Calculated properties

Formula; System; Method; Remark; In 1s binding energy shift without final-state effects, relative to the In average in the defect-free film [eV]; In 1s binding energy shift in the initial-state approximation, relative to the same atom without the defect [eV]
amorphous In-Ga oxide (In:Ga = 2:1); "In atom (with a share of the trapped electrons; neighbours O at 2.07, 2.17, 2.21 and 2.59 Å; nearest metal In at 2.76 Å; 4.67 Å from the defect) at interstitial H (charge -1; as a hydroxyl; nearest metals Ga at 2.5 Å, In at 2.5 Å, In at 2.9 Å, In at 2.9 Å and Ga at 2.9 Å)"; DFT-r2SCAN; "not checked against measurements; a learned potential made the glass; metals trap two of the electrons, and in HSE06 such forms are almost never as stable as charge +1; includes a lasting rearrangement of the glass; without the cell's charged background, about 0.2 eV higher per unit of positive charge; with the core hole its sign may differ"; 0.19; -0.01
a-In-Ga-O (cation ratio In:Ga = 1:1); "In atom (bonded to 5 O; 3.29 Å from the defect) at an O vacancy holding two H (charge +2; as one H on metal and a hydroxyl; the missing O was bonded to 3 Ga; nearest metals Ga at 1.9 Å, Ga at 2.0 Å, Ga at 2.4 Å, In at 3.3 Å and Ga at 3.3 Å)"; DFT-r2SCAN; "not checked against measurements; a learned potential made the glass; without the cell's charged background, about 0.2 eV higher per unit of positive charge; with the core hole its sign may differ"; 0.12; -0.03
a-In-Zn-O (cation ratio In:Zn = 2:1); "In atom (bonded to 5 O; 3.66 Å from the defect) at an O vacancy (charge +2; the missing O was bonded to 3 In; nearest metals In at 2.0 Å, In at 2.5 Å, In at 3.4 Å, In at 3.5 Å and In at 3.7 Å)"; DFT-r2SCAN; "not checked against measurements; a learned potential made the glass; without the cell's charged background, about 0.2 eV higher per unit of positive charge; with the core hole its sign may differ"; 0.15; -0.02
a-InGaZnO (In:Ga:Zn = 1:2:1); "In atom (bonded to 5 O; 3.08 Å from the defect) at an O vacancy holding one H (charge -1; as H on metal; the missing O was bonded to 1 In and 2 Ga; nearest metals Ga at 1.7 Å, Ga at 2.1 Å, Ga at 2.5 Å, In at 3.2 Å and In at 3.4 Å)"; DFT-r2SCAN; "not checked against measurements; a learned potential made the glass; metals trap two of the electrons, and in HSE06 such forms are almost never as stable as charge +1; includes a lasting rearrangement of the glass; without the cell's charged background, about 0.2 eV higher per unit of positive charge; with the core hole its sign may differ"; -0.29; -0.08
amorphous In2O3; "In atom (bonded to 5 O; 3.70 Å from the defect) at interstitial H (charge +1; as a hydroxyl; nearest metals In at 2.4 Å, In at 2.7 Å, In at 2.8 Å, In at 2.9 Å and In at 3.7 Å)"; DFT-r2SCAN; "not checked against measurements; a learned potential made the glass; without the cell's charged background, about 0.2 eV higher per unit of positive charge; with the core hole its sign may differ"; 0.05; 0.31
a-InGaZnO (In:Ga:Zn = 3:1:1); "In atom (bonded to 6 O; 3.12 Å from the defect) at an O vacancy holding two H (charge 0; as two H on metals; the missing O was bonded to 1 In and 2 Ga; nearest metals Ga at 2.0 Å, Ga at 2.2 Å, In at 2.7 Å, In at 3.4 Å and In at 3.6 Å)"; DFT-r2SCAN; "not checked against measurements; a learned potential made the glass; with the core hole its sign may differ"; 0.24; 0.28
a-In-Zn-O (cation ratio In:Zn = 5:1); "In atom (bonded to 6 O; 3.47 Å from the defect) at an O vacancy holding two H (charge 0; as two H on metals; the missing O was bonded to 3 In; nearest metals In at 2.0 Å, In at 2.3 Å, In at 2.5 Å, Zn at 2.9 Å and In at 3.4 Å)"; DFT-r2SCAN; "not checked against measurements; a learned potential made the glass; with the core hole its sign may differ"; -0.15; -0.30
a-InGaZnO (In:Ga:Zn = 2:1:3); "In atom (bonded to 5 O; to 6 O without the defect; 2.48 Å from the defect) at an O vacancy holding two H (charge 0; as two H on metals; the missing O was bonded to 3 In and 1 Zn; nearest metals In at 2.0 Å, Zn at 2.3 Å, In at 2.5 Å, In at 2.5 Å and Zn at 2.6 Å)"; DFT-r2SCAN; "not checked against measurements; a learned potential made the glass; with the core hole its sign may differ"; -0.13; 0.28